Si2H6(ads) → SiH3SiH2(ads) + H(ads) on Mo(110) at a (CH3)3CN precoverage of 2.9 nm⁻², 1.75 nm² cell | harmonic transition-state theory on r2SCAN+rVV10//rev-vdW-DF2 (remark: the same calculation in rev-vdW-DF2 missed its lab check on clean surfaces' barriers; the saddle is mainly another motion than the bond's breaking) | log10 of the unblocked reaction probability per gas-surface encounter at 300 °C (no blocking by the layer) -3.4
reaction Ru(acac)2(CO)2* → Ru(acac)(CO)2* + acac* on Ru(0001) precovered with 5.7 NH per nm², 1.59 nm² cell, acac: acetylacetonate | harmonic transition-state theory on optB88-vdW//rev-vdW-DF2 (remark: the same calculation in rev-vdW-DF2 missed its lab check on clean surfaces' barriers; any barrier to entering the layer is left out; DFT didn't follow the whole path; may be too fast, as any rise to the separated fragments isn't counted) | log10 of the unblocked reaction probability per gas-surface encounter at 300 °C (no blocking by the layer) 0.0
reaction Rh(EtCp)(chd)* → Rh(cyclo[C(CHCH3)CHCHCHCH])(chd)* + H* on Rh(111) precovered with 10.2 H per nm², 1.57 nm² cell, chd: 1,3-cyclohexadiene | harmonic transition-state theory on rev-vdW-DF2 (remark: this method missed its lab check on clean surfaces' barriers; any barrier to entering the layer is left out; may be too fast, as any rise to the separated fragments isn't counted) | log10 of the unblocked reaction probability per gas-surface encounter at 300 °C (no blocking by the layer) 0.0